Calculated properties

Crystal & Symmetry & Case & Method & Result & experimental value \\
\hline
aluminum iridium oxide (AlIr$_2$O$_6$) & P321, no. 150 & - & r2SCAN & formation enthalpy -1.5 eV/atom & - \\
iron beryllium boride (FeBeB) & Cmcm, no. 63 & - & r2SCAN & ρ 5.24 g/cm³; ΔE vs. competing phases 47 meV atom⁻¹; cohesive energy per atom 5.10 eV/atom; density of states at the Fermi level 0.26 per eV per atom & - \\
copper mercury gallium sulfide (CuHg$_2$GaS$_4$) & I$\bar{4}$, no. 82 & - & DD-RSH-CAM & theoretical band gap energy E$_g$ from DD-RSH-CAM 1.32 eV & - \\
Hf36B & P-3m1 & no spin & r2SCAN & ρ 13.17 g/cm³; cohesive energy per atom 6.44 eV/atom; density of states at the Fermi level 0.654 per eV per atom & - \\
GdHO & Pnma, no. 62 & - & r2SCAN & incompressibility 118 GPa & - \\
lithium cadmium antimonide (Li$_2$CdSb) & Fm$\bar{3}$m, no. 225 & (310) facet & r2SCAN+rVV10 & electron work function 3.8 eV & - \\
ZnGeTeO6 & P312 & - & r2SCAN & incompressibility 154 GPa & - \\
lanthanum lead antimonide (La$_4$PbSb$_2$) & I$\bar{4}$2d, no. 122 & (001) facet & r2SCAN+rVV10 & surface energy γ 1.0 J m-2 & - \\
intermetallic MoBe$_{12}$ & I4/mmm, no. 139 & - & r2SCAN & ρ 3.11 g/cm³; ΔE vs. competing phases -25 meV atom⁻¹; cohesive energy per atom 4.07 eV/atom; density of states at the Fermi level 0.12 per eV per atom & density 3.03 g/cm³ (theoretical density) \\
barium vanadium oxide (Ba$_8$V$_7$O$_{22}$) & C2/m, no. 12 & - & r2SCAN+U & formation enthalpy -3.0 eV/atom & - \\
Ge$_2$Sb$_2$Se$_5$ & P2$_1$/m, no. 11 & - & HSE06 & theoretical E$_g$ (direct) 0.46 eV; theoretical band gap including spin-orbit coupling 0.41 eV & - \\
manganese cobalt boride (Mn$_3$Co$_{20}$B$_6$) & Fm$\bar{3}$m, no. 225 & - & r2SCAN & incompressibility 201 GPa & - \\